Simulation summary

HgCdSeTe [Pmm2], -3% biaxial strain in the (010) plane by r²SCAN → distance from cadmium to the furthest atom in its first coordination sphere 2.789 angstrom, lattice strain perpendicular to the (010) planes 3.000 %
monoclinic Cd$_2$Mg [C2/m, No. 12], (001) plane strained biaxially by +1% by GGA-PBEsol → distance from cadmium to the furthest atom in its first coordination sphere 3.149 angstrom, lattice strain perpendicular to the (001) planes -0.836 %
PbCd5S2Se4 [Cm], -0.75% uniaxial strain along [010] by r²SCAN → distance from cadmium to the furthest atom in its first coordination sphere 2.711 angstrom, average strain perpendicular to the loading direction 0.246 %
monoclinic SnCdSi$_2$O$_6$ [C2/c, No. 15], (001) plane strained biaxially by -2.4% by r²SCAN → distance from cadmium to the furthest atom in its first coordination sphere 2.361 angstrom, lattice strain perpendicular to the (001) planes 1.394 %
orthorhombic CdCaAsI [Pmm2, No. 25] by GGA-PBEsol → distance from cadmium to the furthest atom in its first coordination sphere 2.541 angstrom
orthorhombic HgCdPBr [Pmm2, No. 25], under 6 GPa by GGA-PBEsol → distance from cadmium to the furthest atom in its first coordination sphere 2.679 angstrom, ΔV/V$_0$ -12.52 %
SrIrCd4 [Pmma], -1.5% biaxial strain in the (001) plane by GGA-PBEsol → distance from cadmium to the furthest atom in its first coordination sphere 3.460 angstrom, lattice strain perpendicular to the (001) planes 1.683 %
monoclinic Zn$_3$Cd$_2$MgO$_6$ [Cm, No. 8], (100) plane strained biaxially by +1.2% by r²SCAN → distance from cadmium to the furthest atom in its first coordination sphere 2.217 angstrom, lattice strain perpendicular to the (100) planes -1.490 %
monoclinic CdSiO$_3$ [C2/m, No. 12], (100) plane strained biaxially by -1.5% by GGA-PBE → distance from cadmium to the furthest atom in its first coordination sphere 2.827 angstrom, lattice strain perpendicular to the (100) planes 2.837 %
triclinic Cd$_2$B$_2$O$_5$ [P$\bar{1}$, No. 2], (010) plane strained biaxially by +0.5% by GGA-PBE → distance from cadmium to the furthest atom in its first coordination sphere 2.571 angstrom, lattice strain perpendicular to the (010) planes -0.551 %
orthorhombic Zn$_{11}$Cd [Pmm2, No. 25], (100) plane strained biaxially by -0.5% by GGA-PBE → distance from cadmium to the furthest atom in its first coordination sphere 2.971 angstrom
monoclinic ordered CdS$_{0.5}$Se$_{0.375}$Te$_{0.125}$ [Pm, No. 6], +2% strain applied along the [001] axis by GGA-PBE → distance from cadmium to the furthest atom in its first coordination sphere 2.850 angstrom, average strain perpendicular to the loading direction -0.608 %
monoclinic ordered Cd$_{0.5}$Hg$_{0.5}$ClBr [P2$_1$/m, No. 11], -1.6% strain applied along the [010] axis by PBE+D3(BJ) → distance from cadmium to the furthest atom in its first coordination sphere 2.788 angstrom, average strain perpendicular to the loading direction 0.548 %
orthorhombic ordered Cd$_{0.5}$Mg$_{0.5}$BrI [Pmm2, No. 25] by PBE+D3(BJ) → distance from cadmium to the furthest atom in its first coordination sphere 2.790 angstrom
orthorhombic TiCdH$_3$F$_3$ [Pmmm, No. 47] by GGA-PBEsol → distance from cadmium to the furthest atom in its first coordination sphere 1.910 angstrom
orthorhombic CdMg$_2$O$_3$ [Immm, No. 71] by GGA-PBEsol → distance from cadmium to the furthest atom in its first coordination sphere 2.325 angstrom